Sc8OsPt2 (C2/m) by the Boltzmann equation for a metal (on r2SCAN's electron-phonon coupling, with PBEsol's spin-orbit correction) => mean free path of electrons at 300 K in r2SCAN, with any correction for spin-orbit coupling 1.5 nm, phonon-limited resistivity at 300 K 212.39 μΩ cm, resistivity at 300 K of a square wire 8 nm wide in r2SCAN, with any correction for spin-orbit coupling 202.8 μΩ cm, Drude lifetime of the electrons at 300 K in r2SCAN, with any correction for spin-orbit coupling 6.8 fs, ratio of the highest to the lowest resistivity by direction in r2SCAN, with any correction for spin-orbit coupling 1.76, phonon-limited resistivity at 300 K along the best direction in r2SCAN, with any correction for spin-orbit coupling 178.86 μΩ cm
Ba2CuZn (#194) by phonons alone in r2SCAN, at 300 K => mean free path of electrons at 300 K in r2SCAN, with any correction for spin-orbit coupling 4.9 nm, phonon-limited resistivity at 300 K 46.94 μΩ cm
Ta2BC (#63) by the Boltzmann equation for a metal (on r2SCAN's electron-phonon coupling, with PBEsol's spin-orbit correction) => mean free path of electrons at 300 K in r2SCAN, with any correction for spin-orbit coupling 4.6 nm, phonon-limited resistivity at 300 K 35.02 μΩ cm, resistivity at 300 K of a square wire 8 nm wide in r2SCAN, with any correction for spin-orbit coupling 41.0 μΩ cm, Drude lifetime of the electrons at 300 K in r2SCAN, with any correction for spin-orbit coupling 5.9 fs, ratio of the highest to the lowest resistivity by direction in r2SCAN, with any correction for spin-orbit coupling 1.39, phonon-limited resistivity at 300 K along the best direction in r2SCAN, with any correction for spin-orbit coupling 29.93 μΩ cm
NiAs-type ScTe by the Boltzmann equation for a metal (on r2SCAN's electron-phonon coupling, with PBEsol's spin-orbit correction) => mean free path of electrons at 300 K in r2SCAN, with any correction for spin-orbit coupling 4.8 nm, phonon-limited resistivity at 300 K 43.59 μΩ cm, resistivity at 300 K of a square wire 8 nm wide in r2SCAN, with any correction for spin-orbit coupling 38.3 μΩ cm, Drude lifetime of the electrons at 300 K in r2SCAN, with any correction for spin-orbit coupling 11.5 fs, ratio of the highest to the lowest resistivity by direction in r2SCAN, with any correction for spin-orbit coupling 2.16, phonon-limited resistivity at 300 K along the best direction in r2SCAN, with any correction for spin-orbit coupling 27.99 μΩ cm
MoRh2 (Pnma) by phonons alone in r2SCAN, at 300 K => mean free path of electrons at 300 K in r2SCAN, with any correction for spin-orbit coupling 8.1 nm, phonon-limited resistivity at 300 K in r2SCAN, with any correction for spin-orbit coupling 23.09 μΩ cm
LaRuSi (#129) by phonons alone in r2SCAN, at 300 K => mean free path of electrons at 300 K in r2SCAN, with any correction for spin-orbit coupling 3.1 nm, phonon-limited resistivity at 300 K in r2SCAN, with any correction for spin-orbit coupling 53.08 μΩ cm
BaSrCuSi (#160) by phonons alone in r2SCAN, at 300 K => mean free path of electrons at 300 K in r2SCAN, with any correction for spin-orbit coupling 6.5 nm, phonon-limited resistivity at 300 K in r2SCAN, with any correction for spin-orbit coupling 43.69 μΩ cm
Y4HfN4 (#87) by the Boltzmann equation for a metal (on r2SCAN's electron-phonon coupling, with PBEsol's spin-orbit correction) => mean free path of electrons at 300 K in r2SCAN, with any correction for spin-orbit coupling 4.7 nm, phonon-limited resistivity at 300 K in r2SCAN, with any correction for spin-orbit coupling 47.82 μΩ cm, resistivity at 300 K of a square wire 8 nm wide in r2SCAN, with any correction for spin-orbit coupling 60.7 μΩ cm, Drude lifetime of the electrons at 300 K in r2SCAN, with any correction for spin-orbit coupling 8.8 fs, ratio of the highest to the lowest resistivity by direction in r2SCAN, with any correction for spin-orbit coupling 1.03, phonon-limited resistivity at 300 K along the best direction in r2SCAN, with any correction for spin-orbit coupling 47.33 μΩ cm
Sc4SiSe3 (I4/mmm) by phonons alone in r2SCAN, at 300 K => mean free path of electrons at 300 K in r2SCAN, with any correction for spin-orbit coupling 7.6 nm, phonon-limited resistivity at 300 K 23.32 μΩ cm
In4AsSe3 (#139) by phonons alone in r2SCAN, at 300 K => mean free path of electrons at 300 K in r2SCAN, with any correction for spin-orbit coupling 5.5 nm, phonon-limited resistivity at 300 K in r2SCAN, with any correction for spin-orbit coupling 25.67 μΩ cm
Hf2Cd (I4/mmm) by the Boltzmann equation for a metal (on r2SCAN's electron-phonon coupling, with PBEsol's spin-orbit correction) => mean free path of electrons at 300 K in r2SCAN, with any correction for spin-orbit coupling 6.1 nm, phonon-limited resistivity at 300 K in r2SCAN, with any correction for spin-orbit coupling 38.27 μΩ cm, resistivity at 300 K of a square wire 8 nm wide in r2SCAN, with any correction for spin-orbit coupling 47.3 μΩ cm, Drude lifetime of the electrons at 300 K in r2SCAN, with any correction for spin-orbit coupling 9.9 fs, ratio of the highest to the lowest resistivity by direction 1.29, phonon-limited resistivity at 300 K along the best direction 35.41 μΩ cm
Sc5AsSe5 (#12) by phonons alone in r2SCAN, at 300 K => mean free path of electrons at 300 K in r2SCAN, with any correction for spin-orbit coupling 8.3 nm, phonon-limited resistivity at 300 K in r2SCAN, with any correction for spin-orbit coupling 28.45 μΩ cm
GaHf3N2 (#194) by the Boltzmann equation for a metal (on r2SCAN's electron-phonon coupling, with PBEsol's spin-orbit correction) => mean free path of electrons at 300 K in r2SCAN, with any correction for spin-orbit coupling 3.7 nm, phonon-limited resistivity at 300 K in r2SCAN, with any correction for spin-orbit coupling 60.66 μΩ cm, resistivity at 300 K of a square wire 8 nm wide in r2SCAN, with any correction for spin-orbit coupling 75.7 μΩ cm, Drude lifetime of the electrons at 300 K in r2SCAN, with any correction for spin-orbit coupling 8.9 fs, ratio of the highest to the lowest resistivity by direction in r2SCAN, with any correction for spin-orbit coupling 1.10, phonon-limited resistivity at 300 K along the best direction in r2SCAN, with any correction for spin-orbit coupling 58.80 μΩ cm
Sc4N3 (#166) by phonons alone in r2SCAN, at 300 K => mean free path of electrons at 300 K in r2SCAN, with any correction for spin-orbit coupling 12.0 nm, phonon-limited resistivity at 300 K 23.14 μΩ cm
Y3PtO (#63) by the Boltzmann equation for a metal (on r2SCAN's electron-phonon coupling, with PBEsol's spin-orbit correction) => mean free path of electrons at 300 K in r2SCAN, with any correction for spin-orbit coupling 2.5 nm, phonon-limited resistivity at 300 K 118.65 μΩ cm, resistivity at 300 K of a square wire 8 nm wide in r2SCAN, with any correction for spin-orbit coupling 81.1 μΩ cm, Drude lifetime of the electrons at 300 K in r2SCAN, with any correction for spin-orbit coupling 7.6 fs, ratio of the highest to the lowest resistivity by direction in r2SCAN, with any correction for spin-orbit coupling 4.93, phonon-limited resistivity at 300 K along the best direction in r2SCAN, with any correction for spin-orbit coupling 70.66 μΩ cm
Nb5Si3 (#140) by phonons alone in r2SCAN, at 300 K => mean free path of electrons at 300 K in r2SCAN, with any correction for spin-orbit coupling 7.4 nm, phonon-limited resistivity at 300 K in r2SCAN, with any correction for spin-orbit coupling 25.41 μΩ cm